Cd7S5SeTe in R3m by PBEsol → mean density of states in a window of roughly ±0.4 eV centred on E_F 0.132 states/eV per atom
PtSnTe3S in P3m1, no. 156, -1% uniaxial strain along [11-20] by r2SCAN+D3(BJ) → mean ε_trans 0.484 %
Mg3Se2Te in I-4m2 by PBEsol → K_0 44 GPa
Mg2CdZnTe4 in P-42m, no. 111 by HSE06 → calculated smallest direct gap 2.396 eV
Ti5InAl4 in P4/mmm, no. 123 by vdW-DF3-opt2 → formation energy -0.37 eV atom⁻¹
ScBiO3 in Cc, no. 9, +1.5% biaxial strain in the (001) plane by r2SCAN (remark: without LO-TO splitting) → highest optical phonon frequency at Γ 651 1/cm
NaCl-type gallium(III) nitride, -2% uniaxial strain along [001] by PET-OMAD-S (machine-learned potential) → elastic strain energy 2.969 meV per atom, stress along the uniaxial loading direction (positive for tension) -5.184 GPa
TiTaNi2Si2 in Amm2, no. 38 by r2SCAN → lowest optical phonon frequency at Γ (imaginary shown as negative) 110.3 1/cm